Ta3ZrSi2 (Fmm2, No. 42) by PET-OMat-S (machine-learned potential) → formation energy -0.59 eV/atom